Simulation summary

| crystal | symmetry | method | result |
|---|---|---|---|
| AlCu2GeTe4 | I-42m, No. 121 | r²SCAN+rVV10 | ε_2 at 3 eV excluding the intraband (Drude) term 8.9; ε_2 at 5 eV excluding the intraband (Drude) term 9.2 |
| Zn4CuRh5 | P4/mmm, No. 123 | r2SCAN meta-GGA | ε_2 at 0.5 eV excluding the intraband (Drude) term 82; ε_2 at 0.75 eV excluding the intraband (Drude) term 32; ε_2 at 1 eV excluding the intraband (Drude) term 18; ε_2 at 1.25 eV excluding the intraband (Drude) term 13; ε_2 at 1.5 eV excluding the intraband (Drude) term 11; ε_2 at 2 eV excluding the intraband (Drude) term 12 |
| GaPd3Y3 | C2/m, No. 12 | r2SCAN meta-GGA | ε_2 at 0.5 eV excluding the intraband (Drude) term 77; ε_2 at 0.75 eV excluding the intraband (Drude) term 48; ε_2 at 1 eV excluding the intraband (Drude) term 35; ε_2 at 1.25 eV excluding the intraband (Drude) term 26; ε_2 at 1.5 eV excluding the intraband (Drude) term 20; ε_2 at 2 eV excluding the intraband (Drude) term 14 |
| Zn7PdSr2 | P-4m2, No. 115 | r2SCAN meta-GGA | ε_2 at 0.5 eV excluding the intraband (Drude) term 91; ε_2 at 0.75 eV excluding the intraband (Drude) term 54; ε_2 at 1 eV excluding the intraband (Drude) term 39; ε_2 at 1.25 eV excluding the intraband (Drude) term 29; ε_2 at 1.5 eV excluding the intraband (Drude) term 19; ε_2 at 2 eV excluding the intraband (Drude) term 11 |
| ScMgPdSn | F-43m | r2SCAN meta-GGA | ε_2 at 0.5 eV excluding the intraband (Drude) term 20; ε_2 at 0.75 eV excluding the intraband (Drude) term 30; ε_2 at 1 eV excluding the intraband (Drude) term 44; ε_2 at 1.25 eV excluding the intraband (Drude) term 24; ε_2 at 1.5 eV excluding the intraband (Drude) term 15; ε_2 at 2 eV excluding the intraband (Drude) term 8.9 |
| Ga4Ir3RhSr2 | P-4m2, No. 115 | r2SCAN meta-GGA | ε_2 at 0.5 eV excluding the intraband (Drude) term 63; ε_2 at 0.75 eV excluding the intraband (Drude) term 37; ε_2 at 1 eV excluding the intraband (Drude) term 29; ε_2 at 1.25 eV excluding the intraband (Drude) term 25; ε_2 at 1.5 eV excluding the intraband (Drude) term 28; ε_2 at 2 eV excluding the intraband (Drude) term 23 |
| CuYCaAs2 | P6_3mc, No. 186 | r2SCAN meta-GGA | ε_2 at 3 eV excluding the intraband (Drude) term 8.6; ε_2 at 5 eV excluding the intraband (Drude) term 7.7 |
| Ga5Zn2Sc5 | Immm, No. 71 | r2SCAN meta-GGA | ε_2 at 0.5 eV excluding the intraband (Drude) term 47; ε_2 at 0.75 eV excluding the intraband (Drude) term 24; ε_2 at 1 eV excluding the intraband (Drude) term 30; ε_2 at 1.25 eV excluding the intraband (Drude) term 33; ε_2 at 1.5 eV excluding the intraband (Drude) term 31; ε_2 at 2 eV excluding the intraband (Drude) term 23 |
| CuAuTeSe3 | P21/m | r2SCAN meta-GGA | ε_2 at 0.5 eV excluding the intraband (Drude) term 0.06; ε_2 at 0.75 eV excluding the intraband (Drude) term 1.8; ε_2 at 1 eV excluding the intraband (Drude) term 8.9; ε_2 at 1.25 eV excluding the intraband (Drude) term 18; ε_2 at 1.5 eV excluding the intraband (Drude) term 22; ε_2 at 2 eV excluding the intraband (Drude) term 15 |
| La2BiTe | R-3m | r²SCAN+rVV10 | ε_2 at 3 eV excluding the intraband (Drude) term 9.6; ε_2 at 5 eV excluding the intraband (Drude) term 11 |
| GaPdAu2 | P4/mmm, No. 123 | r2SCAN meta-GGA | ε_2 at 3 eV excluding the intraband (Drude) term 16; ε_2 at 5 eV excluding the intraband (Drude) term 6.6 |
| LaY2Rh9 | R-3m | r2SCAN meta-GGA | ε_2 at 3 eV excluding the intraband (Drude) term 15; ε_2 at 5 eV excluding the intraband (Drude) term 7.6 |
| Pd12AuB4 | Im-3 | r2SCAN meta-GGA | ε_2 at 3 eV excluding the intraband (Drude) term 11; ε_2 at 5 eV excluding the intraband (Drude) term 8.4 |
| IrNiPu | Imma, No. 74 | r2SCAN meta-GGA | ε_2 at 3 eV excluding the intraband (Drude) term 18; ε_2 at 5 eV excluding the intraband (Drude) term 9.4 |
| La2SbS5 | Pbam | r2SCAN meta-GGA | ε_2 at 0.5 eV excluding the intraband (Drude) term 0.26; ε_2 at 0.75 eV excluding the intraband (Drude) term 1.4; ε_2 at 1 eV excluding the intraband (Drude) term 1.8; ε_2 at 1.25 eV excluding the intraband (Drude) term 1.9; ε_2 at 1.5 eV excluding the intraband (Drude) term 3.7; ε_2 at 2 eV excluding the intraband (Drude) term 4.5 |
| SnAu8Ag2 | C2/m, No. 12 | r2SCAN meta-GGA | ε_2 at 3 eV excluding the intraband (Drude) term 7.4; ε_2 at 5 eV excluding the intraband (Drude) term 4.5 |
| Fe2Ba3O7 | I4/mmm, No. 139 | r²SCAN+U | ε_2 at 3 eV excluding the intraband (Drude) term 5.6; ε_2 at 5 eV excluding the intraband (Drude) term 1.0 |
| GaCuPdSr | R3m, No. 160 | r2SCAN meta-GGA | ε_2 at 0.5 eV excluding the intraband (Drude) term 26; ε_2 at 0.75 eV excluding the intraband (Drude) term 11; ε_2 at 1 eV excluding the intraband (Drude) term 7.1; ε_2 at 1.25 eV excluding the intraband (Drude) term 14; ε_2 at 1.5 eV excluding the intraband (Drude) term 7.2; ε_2 at 2 eV excluding the intraband (Drude) term 3.9 |
| ZnPdBaSi2 | I-4m2, No. 119 | r2SCAN meta-GGA | ε_2 at 3 eV excluding the intraband (Drude) term 12; ε_2 at 5 eV excluding the intraband (Drude) term 6.4 |
| Sc3Sb2O2 | C2/m, No. 12 | r2SCAN meta-GGA | ε_2 at 0.5 eV excluding the intraband (Drude) term 18; ε_2 at 0.75 eV excluding the intraband (Drude) term 3.8; ε_2 at 1 eV excluding the intraband (Drude) term 1.7; ε_2 at 1.25 eV excluding the intraband (Drude) term 4.1; ε_2 at 1.5 eV excluding the intraband (Drude) term 5.2; ε_2 at 2 eV excluding the intraband (Drude) term 9.8 |
| TaTi3Se8 | R-3m, No. 166 | r²SCAN+rVV10 | ε_2 at 0.5 eV excluding the intraband (Drude) term 13; ε_2 at 0.75 eV excluding the intraband (Drude) term 10; ε_2 at 1 eV excluding the intraband (Drude) term 11; ε_2 at 1.25 eV excluding the intraband (Drude) term 13; ε_2 at 1.5 eV excluding the intraband (Drude) term 18; ε_2 at 2 eV excluding the intraband (Drude) term 6.2 |
| AlSc2Ge2 | Immm, No. 71 | r2SCAN meta-GGA | ε_2 at 0.5 eV excluding the intraband (Drude) term 18; ε_2 at 0.75 eV excluding the intraband (Drude) term 16; ε_2 at 1 eV excluding the intraband (Drude) term 21; ε_2 at 1.25 eV excluding the intraband (Drude) term 22; ε_2 at 1.5 eV excluding the intraband (Drude) term 21; ε_2 at 2 eV excluding the intraband (Drude) term 18 |
| La3RhIr2Sn3 | P-62m | r2SCAN meta-GGA | ε_2 at 3 eV excluding the intraband (Drude) term 16; ε_2 at 5 eV excluding the intraband (Drude) term 10 |
| Zn2AuCu | Pmmn, No. 59 | r2SCAN meta-GGA | ε_2 at 0.5 eV excluding the intraband (Drude) term 66; ε_2 at 0.75 eV excluding the intraband (Drude) term 24; ε_2 at 1 eV excluding the intraband (Drude) term 17; ε_2 at 1.25 eV excluding the intraband (Drude) term 9.3; ε_2 at 1.5 eV excluding the intraband (Drude) term 6.4; ε_2 at 2 eV excluding the intraband (Drude) term 6.9 |
| Y4InCBi | Cmcm, No. 63 | r2SCAN meta-GGA | ε_2 at 0.5 eV excluding the intraband (Drude) term 27; ε_2 at 0.75 eV excluding the intraband (Drude) term 26; ε_2 at 1 eV excluding the intraband (Drude) term 20; ε_2 at 1.25 eV excluding the intraband (Drude) term 20; ε_2 at 1.5 eV excluding the intraband (Drude) term 20; ε_2 at 2 eV excluding the intraband (Drude) term 14 |
| CuAl | Pnma | r2SCAN meta-GGA | ε_2 at 0.5 eV excluding the intraband (Drude) term 44; ε_2 at 0.75 eV excluding the intraband (Drude) term 29; ε_2 at 1 eV excluding the intraband (Drude) term 29; ε_2 at 1.25 eV excluding the intraband (Drude) term 29; ε_2 at 1.5 eV excluding the intraband (Drude) term 25; ε_2 at 2 eV excluding the intraband (Drude) term 27 |
| Ir2Sr3O7 | I4/mmm, No. 139 | r2SCAN meta-GGA | ε_2 at 3 eV excluding the intraband (Drude) term 3.0; ε_2 at 5 eV excluding the intraband (Drude) term 2.2 |
| YMgAg4Al2 | R-3m | r2SCAN meta-GGA | ε_2 at 0.5 eV excluding the intraband (Drude) term 69; ε_2 at 0.75 eV excluding the intraband (Drude) term 33; ε_2 at 1 eV excluding the intraband (Drude) term 24; ε_2 at 1.25 eV excluding the intraband (Drude) term 20; ε_2 at 1.5 eV excluding the intraband (Drude) term 19; ε_2 at 2 eV excluding the intraband (Drude) term 9.2 |
| ZnNiMg4 | I4/mcm, No. 140 | r2SCAN meta-GGA | ε_2 at 0.5 eV excluding the intraband (Drude) term 36; ε_2 at 0.75 eV excluding the intraband (Drude) term 47; ε_2 at 1 eV excluding the intraband (Drude) term 59; ε_2 at 1.25 eV excluding the intraband (Drude) term 36; ε_2 at 1.5 eV excluding the intraband (Drude) term 26; ε_2 at 2 eV excluding the intraband (Drude) term 18 |
| AlZnIr2Y2 | Ibam, No. 72 | r2SCAN meta-GGA | ε_2 at 3 eV excluding the intraband (Drude) term 14; ε_2 at 5 eV excluding the intraband (Drude) term 7.5 |
| Ga4RhMg3 | C2/m, No. 12 | r2SCAN meta-GGA | ε_2 at 3 eV excluding the intraband (Drude) term 15; ε_2 at 5 eV excluding the intraband (Drude) term 6.1 |
| Sn7Au2Ba3 | Cmmm, No. 65 | r2SCAN meta-GGA | ε_2 at 0.5 eV excluding the intraband (Drude) term 64; ε_2 at 0.75 eV excluding the intraband (Drude) term 55; ε_2 at 1 eV excluding the intraband (Drude) term 47; ε_2 at 1.25 eV excluding the intraband (Drude) term 34; ε_2 at 1.5 eV excluding the intraband (Drude) term 25; ε_2 at 2 eV excluding the intraband (Drude) term 17 |